Calculated properties

We ran r²SCAN+rVV10 on Sb2O3 (P42/nmc, #137) and found that its net magnetic moment μ is 0.00 μB/atom.
When LiPH2 (P-421m, #113) is calculated with r²SCAN+rVV10, the net magnetic moment μ is 0.00 μB/atom.
We ran DFT (r2SCAN) on FeGaAs2 (I-42d, #122) and found that its net magnetic moment μ is 0.00 μB/atom.
We ran vdW-DF3-opt2 on TaAs2 (C2/m, #12) and found that its net magnetic moment μ is 0.00 μB/atom.
We ran DFT (r2SCAN) on Na2Ge3P3 (C2/m, #12) and found that its net magnetic moment μ is 0.00 μB/atom.
When LiFe2O3 (Immm, #71) is calculated with DFT (r2SCAN), the net magnetic moment μ is 0.00 μB/atom.
We ran DFT (PBEsol) on Sr2RhPtH6 (Fm-3m) and found that its net magnetic moment μ is 0.00 μB/atom.
When Sr3Ga2As4 (C2/c, #15) is calculated with r²SCAN+rVV10, the net magnetic moment μ is 0.00 μB/atom.